DFT results

Compound; Symmetry; Method; Result
K₂Ba₃Cu₂Sb₂S₁₀; #12; r²SCAN+rVV10; "average K Bader charge 0.84 e; average Ba Bader charge 1.49 e; average Cu Bader charge 0.46 e; average Sb Bader charge 1.09 e; average S Bader charge -0.93 e"
CuSnAs; P3m1; r2SCAN; "average Cu Bader charge -0.01 e; average Sn Bader charge 0.58 e; average As Bader charge -0.58 e"
CaScNpO₆; #163; r2SCAN; "average Ca Bader charge 1.67 e; average Sc Bader charge 2.09 e; average Np Bader charge 2.91 e; average O Bader charge -1.11 e"
Co4Ni3Pt; Pmma; r2SCAN; "average Co Bader charge 0.26 e; average Ni Bader charge -0.06 e; average Pt Bader charge -0.86 e"
FrAgCu₂Cl₄; #23; r²SCAN+rVV10; "average Fr Bader charge 0.88 e; average Ag Bader charge 0.57 e; average Cu Bader charge 0.54 e; average Cl Bader charge -0.63 e"
Mg₄FeRh₅; #123; r2SCAN; "average Mg Bader charge 1.58 e; average Fe Bader charge 0.69 e; average Rh Bader charge -1.41 e"
IrPtZn6; Fmmm; r2SCAN; "average Ir Bader charge -0.89 e; average Pt Bader charge -0.89 e; average Zn Bader charge 0.30 e"
CuMg(SeO₃)₂; #12; r²SCAN+U; "average Cu Bader charge 1.18 e; average Mg Bader charge 1.78 e; average Se Bader charge 2.04 e; average O Bader charge -1.17 e"
Nb₅Sn₂Ge; #140; r2SCAN; "average Nb Bader charge 0.61 e; average Sn Bader charge -0.98 e; average Ge Bader charge -1.07 e"
CsAgCu₂I₄; #23; r²SCAN+rVV10; "average Cs Bader charge 0.81 e; average Ag Bader charge 0.34 e; average Cu Bader charge 0.32 e; average I Bader charge -0.45 e"
LaCo₂B₂C; #139; r2SCAN; "average La Bader charge 1.65 e; average Co Bader charge 0.02 e; average B Bader charge 0.32 e; average C Bader charge -2.34 e"
lanthanum(III) selenide (La₂Se₃); #167; r²SCAN+rVV10; "average La Bader charge 1.89 e; average Se Bader charge -1.26 e"
Sr₂InGaTe₅; #36; r²SCAN+rVV10; "average Sr Bader charge 1.49 e; average In Bader charge 0.90 e; average Ga Bader charge 0.68 e; average Te Bader charge -0.91 e"
Sr₂CaWO₆; #12; r2SCAN; "average Sr Bader charge 1.64 e; average Ca Bader charge 1.57 e; average W Bader charge 3.15 e; average O Bader charge -1.33 e"
Sc₃RuZn₂; #65; r2SCAN; "average Sc Bader charge 1.48 e; average Ru Bader charge -2.01 e; average Zn Bader charge -1.21 e"
SrIr₃Cu₂; #191; r2SCAN; "average Sr Bader charge 1.42 e; average Ir Bader charge -0.57 e; average Cu Bader charge 0.14 e"
Rb₄CaMn₃F₁₂; #229; r²SCAN+U; "average Rb Bader charge 0.90 e; average Ca Bader charge 1.65 e; average Mn Bader charge 1.64 e; average F Bader charge -0.85 e"
Na₂CaCdF₆; #14; r2SCAN; "average Na Bader charge 0.91 e; average Ca Bader charge 1.67 e; average Cd Bader charge 1.49 e; average F Bader charge -0.83 e"
YNiSb; #216; r2SCAN; "average Y Bader charge 1.63 e; average Ni Bader charge -0.76 e; average Sb Bader charge -0.87 e"
AgBiP₂S₆; #2; r²SCAN+rVV10; "average Ag Bader charge 0.48 e; average Bi Bader charge 1.43 e; average P Bader charge 1.29 e; average S Bader charge -0.75 e"
YPd₄Au; #216; r2SCAN; "average Y Bader charge 1.86 e; average Pd Bader charge -0.34 e; average Au Bader charge -0.50 e"
Pt₃Ga₂As; #63; r2SCAN; "average Pt Bader charge -0.64 e; average Ga Bader charge 0.83 e; average As Bader charge 0.27 e"
Fr₃Sb; #194; r²SCAN+rVV10; "average Fr Bader charge 0.60 e; average Sb Bader charge -1.81 e"
Ca₄Ag₃Au₂; #164; r2SCAN; "average Ca Bader charge 1.36 e; average Ag Bader charge -0.80 e; average Au Bader charge -1.53 e"